DFT results

crystal, symmetry, case, functional, remark, result
Rh8CoNi, P2/m, -, OFR2, -, DOS near E_F (about ±0.4 eV) 1.331 states/eV per atom; spin polarisation in the vicinity of the Fermi level -7.18 %; maximum local spin moment 1.831 Bohr magnetons
rock salt chromium(III) nitride, -, "Ge(Cr), 1 in 16", AM05, not the ground state, DOS near E_F (about ±0.4 eV) 0.866 states/eV per atom; spin polarisation in the vicinity of the Fermi level 58.52 %; total spin magnetic moment of the cell 37.81 Bohr magnetons; maximum local spin moment 2.486 Bohr magnetons